the reaction CH3CH2OH* → CH3CH2O* + H* on Mo(110) precovered with 5.3 Br per nm², 1.12 nm² cell
functional: r2SCAN+rVV10//rev-vdW-DF2
remark: the same calculation in rev-vdW-DF2 missed its lab check on clean surfaces' barriers; the layer rearranges into a higher form than its reference, and a lower one may exist; any barrier to entering the layer is left out
transition-state level on the energy profile, with the gas-phase reactant as zero: -0.35 eV

N2H4* dissociation to NH2NH* + H* on NH/Ru(0001) with 5.9 NH species/nm², 1.02 nm² cell
functional: RPBE//rev-vdW-DF2
remark: any barrier to entering the layer is left out
transition-state level on the energy profile, with the gas-phase reactant as zero: 0.46 eV

reaction Rh(acac)(cod)* → Rh(cod)* + acac* on Rh(111) precovered with 3.8 NH per nm², 1.57 nm² cell, acac: acetylacetonate, cod: 1,5-cyclooctadiene
functional: optB88-vdW//rev-vdW-DF2
remark: the same calculation in rev-vdW-DF2 missed its lab check on clean surfaces' barriers; any barrier to entering the layer is left out; DFT didn't follow the whole path
transition-state level on the energy profile, with the gas-phase reactant as zero: -1.66 eV